Calculated properties

Bi3 Sb1 Te6, neutral vacancy on the tellurium sublattice (site 1 of 6) in a sheet, cell size N_atoms = 20
functional: r2SCAN
ionization energy: 5.1 eV

CsLaNF in R3m
functional: PBE
lattice constant a: 3.855 Å
lattice constant c: 21.51 Å
density: 5.486 g/cm³
mean distance to the nearest neighbour: 2.678 Å
shortest distance between two atoms: 2.407 Å

In3GaSe3S in Pm, sheet, 1 layer
functional: PBE+D3(BJ)
formation energy: -0.4 eV per atom

MoSSe in Pnma, sheet, 2 layers
functional: rVV10
ionization energy: 5.4 eV